formula & system & theory & shortest bond length from Ce to the ligand's alcohol OH [Å] & longest bond length from Ce to the ligand's alcohol OH [Å] & shortest bond length from Ce to water [Å] & longest bond length from Ce to water [Å] \\
\hline
aqueous [Ce(C2H6O2)(H2O)6]³⁺ & distorted square antiprismatic, doublet, ligand bound by 2 alcohol OH, protonated at coordinated alcohol O ×2; ligand, in any protonation state: ethylene glycol & B3LYP-D4/C-PCM with no outer waters & 2.576 & 2.607 & 2.547 & 2.578 \\